DFT results

the GeSn (Sn fraction 0.0625)/ZnMgS (Zn fraction 0.4375) heterojunction, strained to GaAs (110) was studied in HSE06 with spin–orbit coupling (remark: this method failed a lab check: barrier for electrons), where its electron barrier from the first layer into the second equals 0.360 eV.
CuAu(101) on ZrO2(111) (baddeleyite structure) was studied in r2SCAN+rVV10 (remark: this method failed a lab check: a work of adhesion's change between two substrates), where its work of separation equals 0.84 J/m², its work of adhesion (at most twice the metal's surface energy) equals 0.84 J/m² and its contact angle equals 114 degrees.
Ti$_{3}$Al(0001) (P6$_{3}$/mmc) on BaAl$_{2}$O$_{4}$(0001) (P6$_{3}$22) was studied in r2SCAN+rVV10 (remark: this method failed a lab check: work of separation), where its work of separation equals 2.20 J/m².
Within r2SCAN+rVV10 with HSE06 band edges, Al$_{3}$Sc(111) bonded to WO$_{3}$(010) (monoclinic tungsten trioxide type) is found to have an electron barrier of -0.06 eV.
Within r2SCAN with hybrid band edges, amorphous Si0.5Sm0.5O1.27N0.32 on Si3Ge (remark: a learned potential made the glass; this method failed its lab check; 4f levels left out) is found to have an electron barrier of 2.366 eV and a hole barrier of 2.153 eV.
TaN(100) (Fm-3m) on BaAu$_{2}$O$_{4}$(101) (I4$_{1}$/a) was studied in r2SCAN+rVV10, where its shortest distance across equals 1.74 Å and its interface dipole equals -1.14 eV.
Within r²SCAN, crystalline Ni deposited on a-Al$_{2}$O$_{3}$ (remark: a learned potential made the glass) is found to have a work function of the parted electrode of 4.817 eV and a unrelaxed work of separation of 1.545 J/m².
Within r²SCAN, an ErH2/β-Ga2O3(-201) stack is found to have an interface energy of -4.71 J/m².
the YIr/ZnS(110) metal-semiconductor junction was studied in r²SCAN, where its interface energy equals -0.45 J/m².
Within r²SCAN, a-SiO$_{2}$/largely crystalline HfO$_{2}$ with a dipole layer of mixed oxide, 75% Sn plus 25% Y (remark: a learned potential made the glass) is found to have a threshold shift of -0.056 V, an added thickness of 2.720 Å and an energy per cation from its crystalline oxide of 0.579 eV.
Within r2SCAN+rVV10, Pt(001) bonded to Li$_{2}$O(111) (antifluorite type) (remark: this method failed a lab check: a work of adhesion's change between two substrates) is found to have a work of separation of 1.09 J/m², a work of adhesion (at most twice the metal's surface energy) of 1.09 J/m² and a contact angle of 124 degrees.
Within r2SCAN+rVV10, Cu(111) on Ta2C(01−12) (anti-CdI2 structure) is found to have a work of separation of 3.44 J/m², a work of adhesion (at most twice the metal's surface energy) of 3.44 J/m², a contact angle of 31 degrees and a spacing of 1.80 Å.
a film of DyH$_{2}$(110) (Fm-3m) on YNiBi(110) (F-43m) was studied in r2SCAN+rVV10 with HSE06 band edges (remark: this method failed a lab check: a barrier's change between two metals on one substrate; 4f levels left out), where its electron barrier equals 0.09 eV and its hole barrier equals 0.13 eV.
1L-Mo$_{0.5}$W$_{0.5}$S$_{2}$/1L-PtS$_{2}$ was studied in r2SCAN+rVV10, where its binding energy equals 16.08 meV/Å², its spacing equals 3.401 Å and its interface dipole equals -0.013 eV.
a film of Ni$_{3}$Sn$_{4}$(100) (C2/m) on WO$_{3}$(001) (P4/nmm) was studied in r2SCAN+rVV10 with HSE06 band edges (remark: this method failed a lab check: a barrier's change between two metals on one substrate), where its electron barrier equals -0.67 eV and its hole barrier equals 2.34 eV.
crystalline TaN deposited on a-HfO$_{2}$, with 2 O/nm² at the interface was studied in r2SCAN with HSE06 band edges (remark: a learned potential made the glass; doubtful), where its hole barrier equals 2.936 eV.
Within r2SCAN+rVV10, TiAlN$_{2}$(001) (P4/mmm) [rock salt (100)] on GeTe(11-20) (R3m) (remark: this method failed a lab check: work of separation) is found to have a work of separation of 1.34 J/m².
Within r²SCAN, crystalline TiC deposited on a-ZrO$_{2}$, with 4.5 O/nm² at the interface (remark: a learned potential made the glass) is found to have a work function of the parted electrode of 4.974 eV.
Within r2SCAN+rVV10, 1L-SnSe/1L-GaSe is found to have a binding energy of 16.68 meV/Å², a spacing of 3.416 Å and an interface dipole of 0.062 eV.
Within r2SCAN with HSE06 band edges, the ScNi$_{2}$Ga/AlGaN$_{2}$(000-1) metal-semiconductor junction (remark: this method failed its lab check) is found to have an electron barrier of 0.80 eV and a hole barrier of 3.39 eV.
a film of Cr(111) (Im-3m) on V$_{2}$O$_{5}$(001) (P2$_{1}$/m) was studied in r2SCAN+rVV10 with HSE06 band edges (remark: this method failed a lab check: a barrier's change between two metals on one substrate), where its electron barrier equals 0.29 eV and its hole barrier equals 2.55 eV.
Within r2SCAN+rVV10 with HSE06 band edges, LaCuOS(001) (P4/nmm) with a NaYS$_{2}$(10-14) (R-3m) overlayer is found to have a valence offset (film less substrate) of -1.29 eV and a conduction offset (film less substrate) of -0.96 eV.
Ir(001) bonded to LiCl(110) (rock salt type) was studied in r2SCAN+rVV10 with HSE06 band edges, where its electron barrier equals 4.07 eV.
Within r²SCAN, the ScRh$_{3}$/Ga$_{2}$AsP(001) metal-semiconductor junction is found to have an interface energy of -0.26 J/m².
Sb$_{2}$Te(0001) (P-3m1) on TiO$_{2}$(100) (P4$_{2}$/mnm) was studied in r2SCAN+rVV10, where its shortest distance across equals 2.95 Å and its interface dipole equals -1.30 eV.
Within r2SCAN with HSE06 band edges, the ErSi/BP(110) metal-semiconductor junction (remark: this method failed a lab check: a barrier's change between two contacts on one III–V crystal; this method failed a lab check: a barrier's change between two nitrides or other such compounds on Si or Ge; 4f levels left out) is found to have an electron barrier of 1.37 eV and a hole barrier of 0.58 eV.
WIr3 on N-terminated diamond(001) was studied in r2SCAN with HSE06 band edges (remark: this method failed its lab check), where its electron barrier equals 3.21 eV and its hole barrier equals 2.09 eV.
Pnma LaLuO3(100) on Fm-3m AgBr(110) was studied in r2SCAN+rVV10, where its work of separation equals 1.19 J/m², its shortest distance across equals 2.15 Å and its interface dipole equals -0.86 eV.
Co(0001) bonded to LaInO$_{3}$(100) (orthorhombic perovskite type) was studied in r2SCAN+rVV10, where its spacing equals 1.40 Å.
Within r2SCAN+rVV10 with HSE06 band edges, Au(111) bonded to SnO$_{2}$(110) (rutile type) is found to have an electron barrier of 0.01 eV. When Au on SnO2 is measured, the Schottky barrier for electrons is 0.98 eV (298 K, photoresponse).
CdP$_{2}$(110) (Pna2$_{1}$) with a ZrCl$_{2}$(0001) (R3m) overlayer was studied in r2SCAN+rVV10 with HSE06 band edges, where its valence offset (film less substrate) equals 0.58 eV and its conduction offset (film less substrate) equals -0.17 eV.
Within r2SCAN+rVV10, monolayer PtTe2 on TaS2 is found to have a unrelaxed work of separation of 0.360 J/m², a spacing of 3.232 Å, a work function of the contact of 6.137 eV and a change of vacuum level on adding the sheet of -1.201 eV.